Computed values

Crystal & Symmetry & System & Theory & Remark & Result \\
\hline
Al₆Sr₁₃Si₈O & C2/m & Va_Si×, site 4i at 0.13 0 0.96, Si-rich & r²SCAN & - & formation energy before relaxation 2.02 eV \\
CaMg₄Ag intermetallic & Pmma & (1 0 1) facet, Mg termination above Ca and, on the other side, Ca termination above Mg & r²SCAN & - & surface energy γ̄ (mean of top and bottom surfaces) 0.78 J m⁻²; mean direction-averaged surface stress (tensile positive) 0.2 N/m \\
La₃SbS₆ & Cmc2₁ & Laᵢ & HSE06 & - & (3+/+) thermodynamic transition level above the valence band edge 0.78 eV; (3+/+) thermodynamic transition level below the conduction band edge 1.20 eV \\
In0.378Al0.622As & F-43m & random alloy & r²SCAN+rVV10 & - & average first-neighbour In–As interatomic distance 2.61 Å; average first-neighbour Al–As interatomic distance 2.47 Å \\
CrVO4-type InPO₄ & Cmcm & Cl_O, site 8f at 0 0.25 0.06 & r²SCAN with HSE06 band edges & - & ZPL (h⁺ capture at q = 0) 3.85 eV; relaxation energy E_rel (hole capture, initial charge 0) 1.41 eV; average phonon energy for hole capture in charge state 0 66 meV; lower-bound Huang-Rhys factor for capture of a hole by the defect with charge 0 21.4; classical energy barrier for hole capture by multiphonon emission at charge 0 1.06 eV; emission peak energy for radiative hole capture in charge state 0 2.44 eV \\
2H-MoTe₂ & - & Va_Te, in the growth that favours it most & r²SCAN+rVV10 with HSE06 band edges & - & formation energy with the Fermi level at midgap 2.40 eV \\
Ag₂InGaTe₄ (silver indium gallium telluride) & I-4 & F_Te, in the growth that favours it most & r²SCAN+rVV10 with HSE06 band edges & - & formation energy with the Fermi level at midgap 1.81 eV \\
InCdPS (11-20) & R3m & InCdPS termination above InCdPS, from the bulk band edges & HSE06 & - & ionisation energy 5.9 eV \\
C14 Laves phase Os₂Er (10-11) & - & a half layer of Os termination above ErOs & r²SCAN & - & electron work function 3.4 eV \\
Tb₂RuB₆ (terbium ruthenium boride) & Pbam & Va_Tb×, site 4g at 0.06 0.13 0, Tb-rich & r²SCAN & - & E_form 4.4 eV \\
K₆CoS₄ (potassium cobalt sulfide) & P6₃mc & (10-10) facet, K termination above 2 K, from the bulk band edges & HSE06 & - & electron affinity 0.2 eV \\
Sc₂Se₃O₉ & P6₃/m & Zr_Sc & r²SCAN with HSE06 band edges & - & ZPL (h⁺ capture at q = -1) 3.82 eV; relaxation energy E_rel (hole capture, initial charge -1) 0.87 eV; average phonon energy for hole capture in charge state -1 81 meV; classical energy barrier for hole capture by multiphonon emission at charge -1 2.50 eV; emission peak energy for radiative hole capture in charge state -1 2.95 eV; emission linewidth at 300 K for hole capture by the -1 charge state 0.65 eV \\
SnMgAsP & I2₁2₁2₁ & self-localized hole & r²SCAN+rVV10 & no self-trapped carrier was found & trapping energy 0.00 eV \\
La2W2O9 & P-1 & Zr on La's site, site 2i at 0.34 0.85 0.74 & r²SCAN with HSE06 band edges & further charges may be stable & unpaired electron number in the q = +1 state 0.00; unpaired electron number in the q = 0 state 1 \\
CaB₃O₆H (1 0 0) & Pna2₁ & O termination above H & r²SCAN & - & occupied surface-state level above the bulk VBM 0.96 eV; direction-averaged surface stress (tensile positive) 0.4 N/m \\
chalcopyrite BeGeAs₂ (1 0 1) & - & a half layer of As termination above Be & r²SCAN & - & surface energy γ̄ (mean of top and bottom surfaces) 1.07 J m⁻²; lowest empty surface level below the bottom of the conduction band 0.67 eV; mean direction-averaged surface stress (tensile positive) 2.5 N/m \\